Computed values

According to HSE06 (partly with r2SCAN force constants) + T-matrix and Boltzmann transport, La on Al's site in zinc-blende AlP in F-43m (neutral, 1e20 defects/cm³) (remark: the same calculation in r2SCAN missed its lab check; from a small supercell, whose images affect the defect strongly) has an average inverse relaxation time for phonon-defect scattering at 1 THz of 11 ns⁻¹, an average inverse relaxation time for phonon-defect scattering at 1.5 THz of 250 ns⁻¹, an average inverse relaxation time for phonon-defect scattering at 2 THz of 39 ns⁻¹, an average inverse relaxation time for phonon-defect scattering at 3 THz of 75 ns⁻¹, an average inverse relaxation time for phonon-defect scattering at 4 THz of 96 ns⁻¹ and an average inverse relaxation time for phonon-defect scattering at 6 THz of 86 ns⁻¹.

At the HSE06 (partly with r2SCAN force constants) + T-matrix and Boltzmann transport level, Al on Ga's site in ZnInGaO4 in R3m (ordered model, neutral, 1e20 defects/cm³) (remark: the same calculation in r2SCAN missed its lab check; the real, disordered material conducts heat much less well) shows an average inverse relaxation time for phonon-defect scattering at 1.5 THz of 0.24 ns⁻¹.

According to r2SCAN + T-matrix and Boltzmann transport, the Ptᵢ defect in ZB GaAs (neutral point defects, number density 1·10²⁰ cm⁻³) (remark: this method missed its lab check; rough, as an atom is too loosely held to be harmonic) has an average inverse relaxation time for phonon-defect scattering at 0.5 THz of 130 ns⁻¹, an average inverse relaxation time for phonon-defect scattering at 1 THz of 6.7 ns⁻¹, an average inverse relaxation time for phonon-defect scattering at 1.5 THz of 53 ns⁻¹, an average inverse relaxation time for phonon-defect scattering at 2 THz of 75 ns⁻¹, an average inverse relaxation time for phonon-defect scattering at 3 THz of 93 ns⁻¹ and an average inverse relaxation time for phonon-defect scattering at 4 THz of 55 ns⁻¹.

At the PBEsol (partly with r2SCAN force constants) + T-matrix and Boltzmann transport level, Ir on C's site in 4H-SiC in P63mc (4H polytype, quasi-cubic (k) C site, charge -1, Ir relaxed off the site, no free-carrier scattering, 1e20 defects/cm³) (remark: the same calculation in r2SCAN missed its lab check on dopants that give free carriers; the defect's scattering is probably a little low; from a small supercell, whose images affect the defect strongly) shows an average inverse relaxation time for phonon-defect scattering at 2 THz of 8.7 ns⁻¹, an average inverse relaxation time for phonon-defect scattering at 3 THz of 420 ns⁻¹, an average inverse relaxation time for phonon-defect scattering at 4 THz of 340 ns⁻¹, an average inverse relaxation time for phonon-defect scattering at 6 THz of 90 ns⁻¹, an average inverse relaxation time for phonon-defect scattering at 8 THz of 120 ns⁻¹ and an average inverse relaxation time for phonon-defect scattering at 12 THz of 130 ns⁻¹.

At the PBEsol (partly with r2SCAN force constants) + T-matrix and Boltzmann transport level, the P_O defect in bixbyite In₂O₃ (charge state +3, off-site P (interstitial–vacancy-like), free-carrier scattering neglected, defect concentration 1×10²⁰ cm⁻³) (remark: the same calculation in r2SCAN missed its lab check on dopants that give free carriers; the defect's scattering is probably a little low) shows an average inverse relaxation time for phonon-defect scattering at 0.5 THz of 0.68 ns⁻¹, an average inverse relaxation time for phonon-defect scattering at 1 THz of 18 ns⁻¹, an average inverse relaxation time for phonon-defect scattering at 1.5 THz of 200 ns⁻¹, an average inverse relaxation time for phonon-defect scattering at 2 THz of 240 ns⁻¹, an average inverse relaxation time for phonon-defect scattering at 3 THz of 170 ns⁻¹ and an average inverse relaxation time for phonon-defect scattering at 4 THz of 170 ns⁻¹.

At the PBEsol (partly with r2SCAN force constants) + T-matrix and Boltzmann transport level, the Mn_Zn defect in wurtzite ZnO in P6₃mc (q = +1, S = 4/2, without phonon–carrier scattering, n_def = 1×10²⁰ cm⁻³) (remark: the same calculation in r2SCAN missed its lab check on dopants that give free carriers; the defect's scattering is probably a little low; leaves out scattering by the defect's spin or reorientation; from a small supercell, whose images affect the defect strongly; sensitive to a small gap between the defect's levels) shows an average inverse relaxation time for phonon-defect scattering at 1.5 THz of 5.0 ns⁻¹, an average inverse relaxation time for phonon-defect scattering at 2 THz of 43 ns⁻¹, an average inverse relaxation time for phonon-defect scattering at 3 THz of 29 ns⁻¹ and an average inverse relaxation time for phonon-defect scattering at 4 THz of 30 ns⁻¹.

According to r2SCAN + T-matrix and Boltzmann transport, C on Al's site in AlSb in F-43m (charge -1, no free-carrier scattering, 1e20 defects/cm³) (remark: this method missed its lab check on dopants that give free carriers; the defect's scattering is probably a little low) has an average inverse relaxation time for phonon-defect scattering at 0.5 THz of 0.090 ns⁻¹, an average inverse relaxation time for phonon-defect scattering at 1 THz of 1.8 ns⁻¹, an average inverse relaxation time for phonon-defect scattering at 1.5 THz of 16 ns⁻¹, an average inverse relaxation time for phonon-defect scattering at 2 THz of 27 ns⁻¹ and an average inverse relaxation time for phonon-defect scattering at 3 THz of 17 ns⁻¹.

At the r2SCAN + T-matrix and Boltzmann transport level, the Coᵢ defect in diamond-cubic Ge (q = +1, S = 2/2, without phonon–carrier scattering, n_def = 1×10²⁰ cm⁻³) (remark: this method missed its lab check on dopants that give free carriers; leaves out scattering by the defect's spin or reorientation) shows an average inverse relaxation time for phonon-defect scattering at 0.5 THz of 0.010 ns⁻¹, an average inverse relaxation time for phonon-defect scattering at 1 THz of 0.23 ns⁻¹, an average inverse relaxation time for phonon-defect scattering at 1.5 THz of 2.2 ns⁻¹, an average inverse relaxation time for phonon-defect scattering at 2 THz of 20 ns⁻¹, an average inverse relaxation time for phonon-defect scattering at 3 THz of 31 ns⁻¹ and an average inverse relaxation time for phonon-defect scattering at 4 THz of 28 ns⁻¹.

At the HSE06 (partly with r2SCAN force constants) + T-matrix and Boltzmann transport level, Si on O's site in β-Ga2O3 in C2/m (threefold (two tetrahedral Ga neighbors) O site, neutral, Si relaxed off the site, 1e20 defects/cm³) (remark: the same calculation in r2SCAN missed its lab check; the longest shear waves are probably too slow) shows an average inverse relaxation time for phonon-defect scattering at 1 THz of 0.51 ns⁻¹.

According to r2SCAN + T-matrix and Boltzmann transport, the Clᵢ defect in BN in F4̄3m (defects of charge +1 at 1 × 10²⁰ cm⁻³, no scattering by free electrons or holes) (remark: this method missed its lab check on dopants that give free carriers; the defect's scattering is probably a little low; rough, as a distortion around the defect is nearly unstable) has an average inverse relaxation time for phonon-defect scattering at 3 THz of 490 ns⁻¹, an average inverse relaxation time for phonon-defect scattering at 4 THz of 45 ns⁻¹, an average inverse relaxation time for phonon-defect scattering at 6 THz of 25 ns⁻¹, an average inverse relaxation time for phonon-defect scattering at 8 THz of 110 ns⁻¹, an average inverse relaxation time for phonon-defect scattering at 12 THz of 180 ns⁻¹ and an average inverse relaxation time for phonon-defect scattering at 16 THz of 180 ns⁻¹.

According to r2SCAN + T-matrix and Boltzmann transport, the Coᵢ defect in w-AlN (q = +1, S = 2/2, without phonon–carrier scattering, n_def = 1×10²⁰ cm⁻³) (remark: this method missed its lab check on dopants that give free carriers; the defect's scattering is probably a little low; leaves out scattering by the defect's spin or reorientation) has an average inverse relaxation time for phonon-defect scattering at 2 THz of 0.76 ns⁻¹, an average inverse relaxation time for phonon-defect scattering at 3 THz of 5.9 ns⁻¹, an average inverse relaxation time for phonon-defect scattering at 4 THz of 72 ns⁻¹, an average inverse relaxation time for phonon-defect scattering at 6 THz of 140 ns⁻¹, an average inverse relaxation time for phonon-defect scattering at 8 THz of 110 ns⁻¹ and an average inverse relaxation time for phonon-defect scattering at 12 THz of 120 ns⁻¹.

According to PBEsol (partly with r2SCAN force constants) + T-matrix and Boltzmann transport, the Pd_Ga defect in hexagonal GaN (charge q = 0, 2S = 3, n_def = 1×10²⁰ cm⁻³) (remark: the same calculation in r2SCAN missed its lab check; leaves out scattering by the defect's spin or reorientation) has an average inverse relaxation time for phonon-defect scattering at 1 THz of 0.066 ns⁻¹, an average inverse relaxation time for phonon-defect scattering at 1.5 THz of 0.49 ns⁻¹, an average inverse relaxation time for phonon-defect scattering at 2 THz of 3.1 ns⁻¹, an average inverse relaxation time for phonon-defect scattering at 3 THz of 180 ns⁻¹, an average inverse relaxation time for phonon-defect scattering at 4 THz of 46 ns⁻¹ and an average inverse relaxation time for phonon-defect scattering at 6 THz of 48 ns⁻¹.

At the r2SCAN + T-matrix and Boltzmann transport level, the Rh_Si defect in c-Si (neutral charge state, 1 unpaired electron, defect concentration 1 × 10²⁰ cm⁻³) (remark: this method missed its lab check; leaves out scattering by the defect's spin or reorientation; rough, as its electronic state depends on the k-points) shows an average inverse relaxation time for phonon-defect scattering at 1 THz of 3.2 ns⁻¹, an average inverse relaxation time for phonon-defect scattering at 1.5 THz of 68 ns⁻¹, an average inverse relaxation time for phonon-defect scattering at 2 THz of 500 ns⁻¹, an average inverse relaxation time for phonon-defect scattering at 3 THz of 200 ns⁻¹, an average inverse relaxation time for phonon-defect scattering at 4 THz of 130 ns⁻¹ and an average inverse relaxation time for phonon-defect scattering at 6 THz of 110 ns⁻¹.